formula	space group	case	functional	remark	lowest optical phonon at the zone centre (negative if imaginary) [cm⁻¹]
InGa2Al2P5	Imm2	-	GFN1-xTB (tight binding)	-	55.91
NaLaYAg	P4mm	-	PET-OMat-S (machine-learned potential)	-	65.73
EuMn2Sb2	No. 164	-	GGA-PBEsol	not the ground state	62.42
Sn2AlTaO6	No. 148	-	MACE-MPA-0 (machine-learned potential)	-	-81.77
ZrRuN	No. 129	-	HSE	-	137.9
CdPb3S3Se	No. 160	in the unit cell of CdHg3S3Se	r²SCAN	doubtful: a control may not isolate what it is meant to, or may not be quite as described	-51.42
FeCo4Pd	No. 156	-	EAM (force field)	-	57.21
SnSi2Ge2	Cm	at 1.5 GPa	r²SCAN	-	59.80